DFT results

cinnabar-type HgSe, +3% biaxial strain in the (10-10) plane
functional: DFT (PBEsol)
remark: doubtful
calculated E_gap: 0.61 eV
measured: unstrained HgSe (F-43m): band gap 0.0 eV (zero-gap material)

NiN6H12O4 [#12]
functional: DFT (LDA)
calculated E_gap: 0.71 eV

Li2NbTaSe6 [R-3]
functional: DFT (r2SCAN)
calculated E_gap: 0.00 eV

Sn2GeSiO8 [#10], +1.5% biaxial strain in the (001) plane
functional: DFT (PBE)
calculated E_gap: 1.01 eV